{"formula": "MoOCl2 + HCl abstraction channel of the gas-phase H + MoOCl3 reaction", "xc": "ωB97M-V//ωB97X-D3(BJ)", "Eckart tunneling factor at the highest transition state (100 °C)": 2.4, "Eckart tunneling factor at the highest transition state (200 °C)": 1.7, "Eckart tunneling factor at the highest transition state (300 °C)": 1.4, "Eckart tunneling factor at the highest transition state (400 °C)": 1.3}
{"formula": "gas-phase reaction MoOF4 + Si(CH3)(OSiH3)3 → Mo(OSi(OSiH3)3)(CH3)F4", "case": "second reactant: a molecular model of a methyl; surface modeled: a low-k organosilicate", "xc": "ωB97M-V//ωB97X-D3(BJ)", "Eckart tunneling factor at the highest transition state (100 °C)": 1, "Eckart tunneling factor at the highest transition state (200 °C)": 1, "Eckart tunneling factor at the highest transition state (300 °C)": 1, "Eckart tunneling factor at the highest transition state (400 °C)": 1}
{"formula": "gas-phase reaction SiCl(CH3)3 + cyclo[OSiH2OSiH2] → Si(CH3)3(OSiH2OSiH2Cl)", "case": "second reactant: a molecular model of a siloxane ring of two Si; surface modeled: silica", "xc": "ωB97M-V//ωB97X-D3(BJ)", "Eckart tunneling factor at the highest transition state (100 °C)": 1, "Eckart tunneling factor at the highest transition state (200 °C)": 1, "Eckart tunneling factor at the highest transition state (300 °C)": 1, "Eckart tunneling factor at the highest transition state (400 °C)": 1}
{"formula": "addition channel of the gas-phase MoOCl4 + SiH2Cl2 reaction leading to Mo(SiH2ClO)Cl5", "xc": "ωB97M-V//ωB97X-D3(BJ)", "Eckart tunneling factor at the highest transition state (100 °C)": 1, "Eckart tunneling factor at the highest transition state (200 °C)": 1, "Eckart tunneling factor at the highest transition state (300 °C)": 1, "Eckart tunneling factor at the highest transition state (400 °C)": 1}
{"formula": "exchange reaction SiH2I2(g) + BH3(g) → SiH3I(g) + BH2I(g)", "xc": "ωB97M-V//ωB97X-D3(BJ)", "Eckart tunneling factor at the highest transition state (100 °C)": 1, "Eckart tunneling factor at the highest transition state (200 °C)": 1, "Eckart tunneling factor at the highest transition state (300 °C)": 1, "Eckart tunneling factor at the highest transition state (400 °C)": 1}
{"formula": "gas-phase abstraction MoH2Cp2 + O → MoHCp2 + OH", "xc": "ωB97M-V//ωB97X-D3(BJ)", "Eckart tunneling factor at the highest transition state (100 °C)": 1, "Eckart tunneling factor at the highest transition state (200 °C)": 1, "Eckart tunneling factor at the highest transition state (300 °C)": 1, "Eckart tunneling factor at the highest transition state (400 °C)": 1}
{"formula": "bimolecular oxidative-addition reaction between Ir(CH2CHCH2)(CO)2(g) and SiH2Cl2(g) producing Ir(CH2CHCH2)(SiH2Cl)Cl(CO)2(g)", "xc": "ωB97M-V//ωB97X-D3(BJ)", "Eckart tunneling factor at the highest transition state (100 °C)": 1, "Eckart tunneling factor at the highest transition state (200 °C)": 1, "Eckart tunneling factor at the highest transition state (300 °C)": 1, "Eckart tunneling factor at the highest transition state (400 °C)": 1}
{"formula": "exchange reaction MoCl5(g) + SiH2I2(g) → MoCl4I(g) + SiH2ClI(g)", "xc": "ωB97M-V//ωB97X-D3(BJ)", "Eckart tunneling factor at the highest transition state (100 °C)": 1, "Eckart tunneling factor at the highest transition state (200 °C)": 1, "Eckart tunneling factor at the highest transition state (300 °C)": 1, "Eckart tunneling factor at the highest transition state (400 °C)": 1}
{"formula": "Zn(CH3)2 + HCl → Zn(CH3)Cl + CH4 (gas-phase protonolysis)", "xc": "ωB97M-V//ωB97X-D3(BJ)", "Eckart tunneling factor at the highest transition state (100 °C)": 1.9, "Eckart tunneling factor at the highest transition state (200 °C)": 1.5, "Eckart tunneling factor at the highest transition state (300 °C)": 1.3, "Eckart tunneling factor at the highest transition state (400 °C)": 1.2}
{"formula": "the gas-phase reaction CH3CH2OH + cyclo[CH2SiH2CH2SiH2] → CH3CH2OSiH2CH2SiH2CH3", "case": "second reactant: a molecular model of a carbosilane ring of two Si; surface modeled: a low-k organosilicate", "xc": "ωB97M-V//ωB97X-D3(BJ)", "Eckart tunneling factor at the highest transition state (100 °C)": 1.3, "Eckart tunneling factor at the highest transition state (200 °C)": 1.2, "Eckart tunneling factor at the highest transition state (300 °C)": 1.1, "Eckart tunneling factor at the highest transition state (400 °C)": 1.1}
{"formula": "vapor-phase reaction of the amidinate Rh(Me-amd)(CO)2 with SiH4 yielding RhH(Me-amd)(SiH3)(CO)2", "case": "Me-amd: N,N'-dimethylacetamidinate", "xc": "ωB97M-V//ωB97X-D3(BJ)", "Eckart tunneling factor at the highest transition state (100 °C)": 1, "Eckart tunneling factor at the highest transition state (200 °C)": 1, "Eckart tunneling factor at the highest transition state (300 °C)": 1, "Eckart tunneling factor at the highest transition state (400 °C)": 1}
{"formula": "gas-phase reaction Mo(MeCp)(CO)2(NO) + Si(OH)(NH2)3 → Mo(OSi(NH2)3)(CO)2(NO) + MeCpH", "case": "second reactant: a molecular model of a silanol on nitride; surface modeled: silicon nitride; MeCpH: 1-methylcyclopentadiene", "xc": "ωB97M-V//ωB97X-D3(BJ)", "remark": "another of the model's groups binds in the highest saddle, which may lie too low", "Eckart tunneling factor at the highest transition state (100 °C)": 1, "Eckart tunneling factor at the highest transition state (200 °C)": 1, "Eckart tunneling factor at the highest transition state (300 °C)": 1, "Eckart tunneling factor at the highest transition state (400 °C)": 1}
{"formula": "the gas-phase oxidative addition RhCp + CH4 → RhH(CH3)Cp", "xc": "ωB97M-V//ωB97X-D3(BJ)", "Eckart tunneling factor at the highest transition state (100 °C, singlet path)": 1.4, "Eckart tunneling factor at the highest transition state (200 °C, singlet path)": 1.2, "Eckart tunneling factor at the highest transition state (300 °C, singlet path)": 1.1, "Eckart tunneling factor at the highest transition state (400 °C, singlet path)": 1.1}
{"formula": "exchange reaction WF6(g) + BCl3(g) → WClF5(g) + BCl2F(g)", "xc": "ωB97M-V//ωB97X-D3(BJ)", "Eckart tunneling factor at the highest transition state (100 °C)": 1, "Eckart tunneling factor at the highest transition state (200 °C)": 1, "Eckart tunneling factor at the highest transition state (300 °C)": 1, "Eckart tunneling factor at the highest transition state (400 °C)": 1}
{"formula": "gas-phase ligand exchange Pt(CH3)3Cp + SiH2Cl2 → Pt(CH3)2CpCl + SiH2ClCH3", "xc": "ωB97M-V//ωB97X-D3(BJ)", "Eckart tunneling factor at the highest transition state (100 °C)": 1, "Eckart tunneling factor at the highest transition state (200 °C)": 1, "Eckart tunneling factor at the highest transition state (300 °C)": 1, "Eckart tunneling factor at the highest transition state (400 °C)": 1}
{"formula": "exchange reaction WF6(g) + AlH3(g) → WHF5(g) + AlH2F(g)", "xc": "ωB97M-V//ωB97X-D3(BJ)", "Eckart tunneling factor at the highest transition state (100 °C)": 1, "Eckart tunneling factor at the highest transition state (200 °C)": 1, "Eckart tunneling factor at the highest transition state (300 °C)": 1, "Eckart tunneling factor at the highest transition state (400 °C)": 1}
{"formula": "SiH3N(CH3)2 + HI → SiH2IN(CH3)2 + H2 (gas-phase protonolysis)", "xc": "ωB97M-V//ωB97X-D3(BJ)", "Eckart tunneling factor at the highest transition state (100 °C)": 1.2, "Eckart tunneling factor at the highest transition state (200 °C)": 1.1, "Eckart tunneling factor at the highest transition state (300 °C)": 1.1, "Eckart tunneling factor at the highest transition state (400 °C)": 1.1}
{"formula": "HfCl3 + HCl abstraction channel of the gas-phase H + HfCl4 reaction", "xc": "ωB97M-V//ωB97X-D3(BJ)", "Eckart tunneling factor at the highest transition state (100 °C)": 1.1, "Eckart tunneling factor at the highest transition state (200 °C)": 1.1, "Eckart tunneling factor at the highest transition state (300 °C)": 1, "Eckart tunneling factor at the highest transition state (400 °C)": 1}
{"formula": "gas-phase ligand exchange Cu(P(CH3)3)(acac) + AlH3 → CuH(P(CH3)3) + AlH2(acac)", "case": "acac: acetylacetonate", "xc": "ωB97M-V//ωB97X-D3(BJ)", "Eckart tunneling factor at the highest transition state (100 °C)": 1, "Eckart tunneling factor at the highest transition state (200 °C)": 1, "Eckart tunneling factor at the highest transition state (300 °C)": 1, "Eckart tunneling factor at the highest transition state (400 °C)": 1}
{"formula": "gas-phase reaction MoOCl4 + Si(NH2)(OSiH3)3 → Mo(OSi(OSiH3)3)(NH2)Cl4", "case": "second reactant: a molecular model of an amino group on oxide; surface modeled: silicon oxynitride", "xc": "ωB97M-V//ωB97X-D3(BJ) (ωB97X-V for some structures)", "Eckart tunneling factor at the highest transition state (100 °C)": 1, "Eckart tunneling factor at the highest transition state (200 °C)": 1, "Eckart tunneling factor at the highest transition state (300 °C)": 1, "Eckart tunneling factor at the highest transition state (400 °C)": 1}
{"formula": "gas-phase protolysis Ru(C2H5)Cp(CO)2 + N2H4 → Ru(NH2NH)Cp(CO)2 + C2H6", "xc": "ωB97M-V//ωB97X-D3(BJ)", "Eckart tunneling factor at the highest transition state (100 °C)": 6.9, "Eckart tunneling factor at the highest transition state (200 °C)": 2.7, "Eckart tunneling factor at the highest transition state (300 °C)": 1.9, "Eckart tunneling factor at the highest transition state (400 °C)": 1.6}
{"formula": "bimolecular oxidative-addition reaction between MoBr4(g) and H2(g) producing MoH2Br4(g)", "xc": "ωB97M-V//ωB97X-D3(BJ)", "Eckart tunneling factor at the highest transition state (100 °C, singlet path)": 1, "Eckart tunneling factor at the highest transition state (200 °C, singlet path)": 1, "Eckart tunneling factor at the highest transition state (300 °C, singlet path)": 1, "Eckart tunneling factor at the highest transition state (400 °C, singlet path)": 1}
{"formula": "bimolecular oxidative-addition reaction between CuCl(g) and HI(g) producing CuHClI(g)", "xc": "ωB97M-V//ωB97X-D3(BJ)", "Eckart tunneling factor at the highest transition state (100 °C, triplet path)": 1.3, "Eckart tunneling factor at the highest transition state (200 °C, triplet path)": 1.2, "Eckart tunneling factor at the highest transition state (300 °C, triplet path)": 1.1, "Eckart tunneling factor at the highest transition state (400 °C, triplet path)": 1.1}
{"formula": "addition channel of the gas-phase WO2Cl2 + NH3 reaction leading to WO(NH2)(OH)Cl2", "xc": "ωB97M-V//ωB97X-D3(BJ)", "Eckart tunneling factor at the highest transition state (100 °C)": 4, "Eckart tunneling factor at the highest transition state (200 °C)": 2.2, "Eckart tunneling factor at the highest transition state (300 °C)": 1.7, "Eckart tunneling factor at the highest transition state (400 °C)": 1.5}